When Pb7S2Se5 in R-3m is calculated with MACE-MPA-0 (machine-learned potential), the min. optical phonon freq. at Γ (imag. as negative) is 20.27 1/cm.